Simulation summary

With DFT-PBEsol, we obtain for a neutral Al antisite on the Mo site (next to 9 Al and 3 Co) in Mo2CoAl9 (space group P1) (36-atom cell, μi = μi(pure element)) an E_f of -0.01 eV.

With DFT (r2SCAN), we obtain for a neutral W vacancy (8-fold site) in V4W3Mn (space group P4/mmm) (32-atom cell, μi = μi(pure element)) an E_f of 3.79 eV.

With DFT (r2SCAN), we obtain for a neutral Zn antisite on the Pt site in PtAu2Zn (space group P4/mmm) (32-atom cell, μi = μi(pure element)) (remark: doubtful) an E_f of 0.40 eV.

With BEEF-vdW, we obtain for a neutral Te vacancy (next to 6 Sb) in AgSbTe2 (space group P-3m1) (36-atom cell, from the pure elements) (remark: doubtful: it includes the strain energy of another functional's geometry) an E_f of -0.68 eV.

With DFT (LDA), we obtain for a neutral Sb antisite on the Au site (next to 5 Sb and 1 Sn) in Au3SnSb2 (space group I4/mmm) (30-atom cell, μi = μi(pure element)) (remark: doubtful: it includes the strain energy of another functional's geometry) an E_f of -0.32 eV.

Calculations on a neutral Li antisite on the Al site (site 1 of 2) in montebrasite (LiHAlPO5) (36-atom cell, μi = μi(pure element)) with DFT-PBEsol yield an E_f of 7.71 eV.

With rev-vdW-DF2, we obtain for neutral interstitial Ge in GeSi13 (space group Cm) (supercell size: 28 atoms, chemical potential limit: Ge-rich) (remark: doubtful: it includes the strain energy of another functional's geometry) an E_f of 4.43 eV.

With DFT (r2SCAN), we obtain for a neutral Al vacancy (next to 4 Sb) in Al5Sb3Te3 (space group Pmm2) (44-atom cell, from the pure elements) (remark: doubtful) an E_f of 2.97 eV.